Compound & Symmetry & Method & Net moment [μB per atom] \\
\hline
Fe2Co3Pt4 & C2/m & HSE06 & 1.58 \\
BaFeNiP$_2$ & F222, #22 & r2SCAN & 0.00 \\